Relaxed structures from a DFT study of the reaction SiH3Cl* → SiH3* + Cl* on Ni-terminated δ-Ni2Si(100) (axes b < a < c) precovered with 2.9 PF3 per nm²

They can include metastable forms and reference structures, such as a clean host or a free molecule. Learned potentials proposed many of the starting structures, and made any amorphous part.

A slab (F9Ni48P3Si24), relaxed in rev-vdW-DF2 with the first 32 atoms held:
84
Lattice="10.2355 0 0 -0.551 10.2207 0 0 0 22.5" pbc="T T F"
Ni 0.311 1.679 6
Ni 7.85 4.234 6
Ni 5.154 6.789 6
Ni 2.457 9.344 6
Ni 4.737 0.949 6.646
Ni 2.041 3.504 6.646
Ni 9.58 6.059 6.646
Ni 6.883 8.614 6.646
Si 9.008 0.055 6.872
Si 6.311 2.61 6.872
Si 3.615 5.165 6.872
Si 0.918 7.72 6.872
Si 2.542 1.332 7.232
Si -0.155 3.887 7.232
Si 7.384 6.443 7.232
Si 4.687 8.998 7.232
Ni 8.507 2.226 7.459
Ni 5.81 4.782 7.459
Ni 3.114 7.337 7.459
Ni 0.417 9.892 7.459
Ni 6.777 0.401 8.104
Ni 4.081 2.956 8.104
Ni 1.384 5.511 8.104
Ni 8.923 8.067 8.104
Ni 0.762 2.154 8.508
Ni 8.3 4.709 8.508
Ni 5.604 7.264 8.508
Ni 2.907 9.819 8.508
Ni 9.268 0.329 9.154
Ni 6.571 2.884 9.154
Ni 3.874 5.439 9.154
Ni 1.178 7.994 9.154
Si 5.007 1.228 9.322
Si 2.298 3.79 9.309
Si 9.841 6.333 9.341
Si 7.146 8.887 9.321
Si 6.049 5.031 9.719
Si 8.717 2.46 9.806
Si 3.343 7.564 9.799
Si 0.654 10.141 9.786
Ni 2.805 1.612 9.894
Ni 0.065 4.128 9.913
Ni 7.619 6.688 9.909
Ni 4.914 9.236 9.908
Ni 1.774 5.966 10.536
Ni 9.352 8.497 10.528
Ni 7.185 0.806 10.573
Ni 4.588 3.495 10.713
Ni 2.496 9.382 11.049
Ni 0.346 1.717 11.056
Ni 7.77 4.255 11.064
Ni 5.181 6.69 11.09
Ni 4.724 0.943 11.539
Ni 2.022 3.493 11.514
Ni 6.823 8.567 11.532
Ni 9.537 5.999 11.565
Si 2.51 1.29 12.165
Ni 8.471 2.192 12.227
Si -0.184 3.853 12.242
Si 3.568 5.09 12.241
Si 7.349 6.411 12.204
Ni 3.074 7.305 12.226
Si 4.657 8.973 12.223
Ni 0.379 9.845 12.226
Si 8.375 10.19 12.188
Si 6.227 2.536 12.267
Si 0.83 7.623 12.278
Ni 5.823 4.751 12.714
Ni 1.35 5.448 12.882
Ni 8.862 8.016 12.86
Ni 6.739 0.348 12.966
Ni 3.946 2.868 13.033
P 6.322 5.094 14.712
P 6.851 0.125 15.028
P 3.209 2.78 14.986
F 7.842 5.08 15.141
F 1.766 2.164 15.201
F 5.9 6.466 15.371
F 7.413 9.377 15.602
F 2.962 4.124 15.784
F 5.075 9.76 15.832
F 7.152 1.371 15.946
F 5.806 4.141 15.862
F 3.947 1.965 16.117
